compound	space group	method	theoretical density [g/cc]	average nearest-neighbour interatomic distance [Å]	unit-cell parameter a [Å]	b lattice parameter [Å]	c-axis lattice parameter [Å]	conventional unit-cell parameter β [°]
TiSi2O6	C2	GGA-PBE	2.400	1.653	9.480	5.059	5.774	91.17